First-principles data

## ThFe<sub>2</sub>Ge<sub>2</sub>(105) surface (#139)
r²SCAN results
surface energy: 1.38 J/m²

## CrVO4-type VPO<sub>4</sub> (#63)
Boltzmann equation in r²SCAN+U results
remark: without scattering by spins
r2SCAN+U Boltzmann-transport phonon thermal conductivity anisotropy factor (highest/lowest direction) at room temperature: 1.41
smallest principal value of the lattice thermal conductivity tensor at room temperature from the Boltzmann transport equation with r²SCAN+U: 18.22 W/(m·K)
average lattice thermal conductivity at room temperature (r2SCAN+U): 21.2 W/(m·K)

## Ti<sub>3</sub>Ga<sub>2</sub>N (#213)
r²SCAN results
ρ(300 K) for 8 nm × 8 nm wire (r2SCAN, SOC-corrected where applicable): 106.6 uOhm cm
electron transport relaxation time τ<sub>tr</sub> at room temperature (Drude model, r2SCAN, incl. any SOC correction): 12.2 fs
resistivity due to phonon scattering at 77 K, calculated with Ziman's formula: 6.19 uOhm cm
ω<sub>p</sub> (r2SCAN + SOC correction, if any): 2.36 eV
temperature coefficient of the phonon-limited resistivity at room temperature (r2SCAN, with any spin-orbit correction): 0.412 % per K
r2SCAN electrical resistivity anisotropy ratio (max/min, including any SOC correction): 1.00

## CuGa3As2Te2 (P-4m2)
HSE06 results
computed minimum direct band gap: 0.86 eV

## Mn2Au5 (C2/m), (112) surface
r²SCAN results
E<sub>vac</sub> − E<sub>F</sub>: 4.77 eV

## SrMnO<sub>3</sub> (#221)
r²SCAN+U results
remark: without scattering by spins
lattice thermal conductivity along the a axis at room temperature from the Boltzmann transport equation with r2SCAN+U: 8.24 W/(m·K)
lattice contribution to the thermal conductivity along b at room temperature (Peierls–Boltzmann equation, r2SCAN with a Hubbard U correction): 8.24 W/(m·K)
r²SCAN+U Boltzmann transport lattice thermal conductivity κ<sub>lat</sub> along [001] at room temperature: 8.24 W/(m·K)
maximum directional κ<sub>L</sub> at room temperature from the r2SCAN+U phonon Boltzmann transport equation: 8.24 W/(m·K)
average κ<sub>L</sub> at room temperature without isotope scattering (r2SCAN+U, phonon BTE): 8.25 W/(m·K)

## Li4UO5 (I4/m)
r²SCAN results
bulk modulus B: 88 GPa

## CsMgScS<sub>3</sub> (#63)
r²SCAN results
atomic volume: 26.4 Å^3/atom

## Nb<sub>3</sub>Mo<sub>2</sub>Ru (#164)
r²SCAN, from the optical spectrum results
plasma frequency of the conduction electrons: 6.02 eV

## CdGa4Sb4Se (R3m)
HSE06 results
HSE06 BTE lattice thermal conductivity κ<sub>L</sub> in the best-conducting direction at room temperature: 13.09 W/(m·K)

## CeIr<sub>2</sub>Sn<sub>2</sub> (#129)
r²SCAN results
formation energy from the elements: -0.63 eV atom⁻¹

## TlYP2Se6 (P21)
HSE06 results
computed minimum direct band gap: 2.49 eV
computed E<sub>gap</sub> with SO coupling: 2.19 eV